Calculated properties

Formula	Theory	Remark	Energy of substitutional Pd above the most favourable Pd configuration there [eV]	Relative stability of the Pd_Au–V_Au pair (energy above the most stable Pd state there) [eV]	E(Pd interstitial or interstitialcy) − E(most stable Pd state there) [eV]
palladium grain boundary diffusion in fcc gold at the Σ9 (221)[1-10] symmetric tilt GB	RPBE	the same calculation in r2SCAN missed its lab check	0.00	0.23	0.69